Calculated properties

formula & symmetry & functional & bulk modulus B [GPa] \\
\hline
InAl$_2$GaBAs$_5$ & Cm & GGA-PBEsol & 74 \\
LaRhNi & Imma & GGA-PBEsol & 137 \\